{"formula": "TaAu3", "sg": "#187", "xc": "r2SCAN", "states at the Fermi level [per eV per atom]": 0.43}
{"formula": "TiPd5Zn4", "sg": "#123", "xc": "r2SCAN", "states at the Fermi level [per eV per atom]": 0.37}
{"formula": "V6WRu5", "sg": "Cmmm", "xc": "r2SCAN", "states at the Fermi level [per eV per atom]": 0.90}
{"formula": "Zr3InN", "sg": "#63", "xc": "r2SCAN", "states at the Fermi level [per eV per atom]": 0.48}
{"formula": "MnPd5Au6", "sg": "#71", "xc": "r2SCAN", "states at the Fermi level [per eV per atom]": 0.32}
{"formula": "Co2Al", "sg": "Cmmm", "xc": "r2SCAN", "states at the Fermi level [per eV per atom]": 0.32}
{"formula": "Y6InP2S3", "sg": "#12", "xc": "r2SCAN", "states at the Fermi level [per eV per atom]": 0.29}
{"formula": "GdScSb", "sg": "#129", "xc": "r²SCAN+rVV10", "states at the Fermi level [per eV per atom]": 0.52}